First-principles data

amorphous InGaZnO4, O atom (neighbours Ga at 1.90 Å (which has 3 O), Zn at 2.03 Å (4 O), In at 2.18 Å (6 O), In at 2.64 Å (6 O); 2.86 Å from the defect) at an O vacancy (charge +1; the missing O was bonded to 1 Ga and 2 Zn; nearest metals Ga at 1.7 Å, Zn at 2.1 Å, Zn at 2.4 Å, Ga at 3.2 Å and Ga at 3.4 Å); r²SCAN (remark: a learned potential made the glass; it may ionize in a larger cell; this form is never the stable one in HSE06); s-orbital spin population in the atom's PAW sphere 0.010 electrons; α minus β p-electron population in the atom's PAW sphere 0.042 electrons
indium gallium oxide (amorphous, 2 In per 1 Ga), O atom (neighbours Ga at 1.86 Å (which has 4 O), In at 2.22 Å (5 O), In at 2.24 Å (6 O); 2.43 Å from the defect) at an O vacancy (charge +1; the missing O was bonded to 2 In and 2 Ga; nearest metals In at 1.8 Å, Ga at 2.0 Å, In at 2.3 Å, Ga at 2.8 Å and Ga at 3.4 Å); LAK on r²SCAN geometries (remark: a learned potential made the glass; it may ionize in a larger cell; this form is never the stable one in HSE06); s-orbital spin population in the atom's PAW sphere 0.009 electrons; α minus β p-electron population in the atom's PAW sphere 0.057 electrons
non-crystalline In–Ga–Zn oxide with [In]:[Ga]:[Zn] = 1:3:6, H atom (neighbours Zn at 1.70 Å (which has 4 O), In at 2.30 Å (4 O); nearest O at 2.31 and 2.46 Å) at interstitial H (charge 0; as H on metal; nearest metals Zn at 1.7 Å, In at 2.3 Å, Zn at 2.5 Å, Ga at 2.6 Å and Ga at 3.2 Å); r²SCAN (remark: a learned potential made the glass; the structure isn't a minimum in HSE06; this form is never the stable one in HSE06); s-orbital spin population in the atom's PAW sphere 0.209 electrons
amorphous Ga-Zn oxide (Ga:Zn = 5:1), Ga atom (neighbours O at 1.81, 1.84 and 1.86 Å; nearest metal Ga at 2.84 Å; 1.74 Å from the defect) with the most spin in its sphere at an O vacancy holding one H (charge 0; as H on metal; the missing O was bonded to 3 Ga; nearest metals Ga at 1.6 Å, Ga at 1.7 Å, Ga at 1.9 Å, Zn at 3.2 Å and Ga at 3.3 Å); r²SCAN (remark: a learned potential made the glass; this form is never the stable one in HSE06); s-orbital spin population in the atom's PAW sphere 0.084 electrons; α minus β p-electron population in the atom's PAW sphere 0.094 electrons; on-site d spin population (PAW sphere) 0.010 electrons
non-crystalline In–Ga–Zn oxide with [In]:[Ga]:[Zn] = 1:2:1, In atom (neighbours O at 2.05, 2.09, 2.13, 2.19, 2.23 and 2.59 Å; nearest metal Ga at 2.79 Å; 4.06 Å from the defect) at interstitial H (charge 0; as H on metal; nearest metals Zn at 1.7 Å, Ga at 2.3 Å, Ga at 2.6 Å, Ga at 2.9 Å and Ga at 3.0 Å); HSE06 on r²SCAN geometries (remark: a learned potential made the glass; this form is never the stable one in HSE06); s-orbital spin population in the atom's PAW sphere -0.001 electrons; α minus β p-electron population in the atom's PAW sphere 0.001 electrons; on-site d spin population (PAW sphere) 0.001 electrons
indium zinc oxide (amorphous, 1 In per 5 Zn), O atom (neighbours Zn at 1.94 Å (which has 4 O), Zn at 2.00 Å (4 O), Zn at 2.01 Å (4 O), Zn at 2.04 Å (4 O); 2.44 Å from the defect) at interstitial H (charge 0; as H on metal; nearest metals Zn at 1.7 Å, Zn at 1.8 Å, Zn at 2.9 Å, Zn at 3.2 Å and Zn at 3.2 Å); LAK on r²SCAN geometries (remark: a learned potential made the glass; this form is never the stable one in HSE06); s-orbital spin population in the atom's PAW sphere 0.007 electrons; α minus β p-electron population in the atom's PAW sphere 0.145 electrons
indium zinc oxide (amorphous, 1 In per 3 Zn), Zn atom (neighbours O at 1.92, 1.96, 1.99 and 2.04 Å; nearest metal Zn at 2.62 Å; 2.15 Å from the defect) at an O vacancy (charge +1; the missing O was bonded to 1 In and 3 Zn; nearest metals In at 1.9 Å, Zn at 2.2 Å, Zn at 2.5 Å, Zn at 2.5 Å and In at 3.3 Å); HSE06 on r²SCAN geometries (remark: a learned potential made the glass; it may ionize in a larger cell; this form is never the stable one in HSE06); s-orbital spin population in the atom's PAW sphere 0.004 electrons; α minus β p-electron population in the atom's PAW sphere 0.004 electrons; on-site d spin population (PAW sphere) 0.009 electrons
amorphous Ga2O3 (a-Ga2O3), Ga atom (neighbours O at 1.89, 1.93, 1.94 and 1.99 Å; H at 1.62 Å; nearest metal Ga at 2.78 Å; 1.62 Å from the defect) at an O vacancy holding one H (charge 0; as H on metal; the missing O was bonded to 3 Ga; nearest metals Ga at 1.8 Å, Ga at 2.0 Å, Ga at 2.2 Å, Ga at 3.2 Å and Ga at 3.3 Å); r²SCAN (remark: a learned potential made the glass; this form is never the stable one in HSE06); s-orbital spin population in the atom's PAW sphere 0.023 electrons; α minus β p-electron population in the atom's PAW sphere 0.024 electrons; on-site d spin population (PAW sphere) 0.004 electrons